Calculated properties

According to GGA-PBEsol, a (101)-oriented Mg4SnSb surface (No. 123) (film thickness 11.8 Å) (remark: doubtful) has a density of states within about 0.2 eV of the Fermi level of 0.505 states/eV per atom.
According to r²SCAN, a (001)-oriented γ-lithium iron(III) oxide surface (No. 141) (film thickness 4.1 Å) has a density of states within about 0.2 eV of the Fermi level of 0.187 states/eV per atom, a spin polarisation near the Fermi level of -30.89 % and a largest spin moment on one atom of 3.947 μB.
According to HSE, a (100)-oriented Y3Sn7 surface (No. 65) (film thickness 6.5 Å) (remark: doubtful: the cells may differ in a second way, such as a distortion that only some of them made, so their differences needn't come from the stated change) has a density of states within about 0.2 eV of the Fermi level of 0.513 states/eV per atom.
According to LDA, the (10-10) surface of MgYNi2Si2 (P-3m1) (17.4 Å film) has a density of states within about 0.2 eV of the Fermi level of 0.590 states/eV per atom.
According to HSE, a (110) film of Rh4Pt5 (about 12 Å thick ({100} on the underlying cubic axes), with Ni for the outermost Pt) has a density of states within about 0.2 eV of the Fermi level of 0.437 states/eV per atom, a spin polarisation near the Fermi level of -37.66 % and a largest spin moment on one atom of 1.415 μB.
At the r²SCAN level, a (010)-oriented V3C2 surface (No. 63) (film thickness 18.6 Å) shows a density of states within about 0.2 eV of the Fermi level of 0.531 states/eV per atom.
At the HSE12+SOC level, a (111)-oriented L12 NbRh3 surface (film thickness 8.9 Å) shows a density of states within about 0.2 eV of the Fermi level of 0.596 states/eV per atom.
At the r²SCAN level, a (110) film of Ti3TaNb (~10 Å thick, indexed on the ordered crystal's axes, outermost Nb replaced by Sc) shows a density of states within about 0.2 eV of the Fermi level of 1.475 states/eV per atom.
According to r2SCAN+SOC, ordered Ag2Te0.5Se2.5 (No. 87) has a density of states within about 0.2 eV of the Fermi level of 0.485 states/eV per atom.
At the rev-vdW-DF2 level, a (110) film of Ti2CO (ca. 8 Å thick, outermost titanium exchanged for nickel) shows a density of states within about 0.2 eV of the Fermi level of 0.579 states/eV per atom.
According to HSE, a (100)-oriented Ca2Mg5Y surface (No. 139) (film thickness 5.3 Å) has a density of states within about 0.2 eV of the Fermi level of 0.740 states/eV per atom.
At the BEEF-vdW level, a (001) film of Au4Cu2Zn3 (~12 Å thick, indexed on the ordered crystal's axes, outermost Au replaced by Ag) shows a density of states within about 0.2 eV of the Fermi level of 0.273 states/eV per atom.